{"formula": "AgCr2F7", "sg": "No. 74", "case": "(011) face", "xc": "r²SCAN", "remark": "may be polar", "surface energy σ [J/m^2]": 1.15}
{"formula": "Y2HfSnW2O12", "sg": "P2", "case": "(012) surface", "xc": "r²SCAN", "surface energy σ [J/m^2]": 0.85}
{"formula": "Al4W", "sg": "No. 8", "case": "(041) face", "xc": "r²SCAN", "surface energy σ [J/m^2]": 1.60}
{"formula": "CaFe2Si2", "sg": "I4/mmm", "case": "(105) surface", "xc": "r²SCAN", "surface energy σ [J/m^2]": 1.48}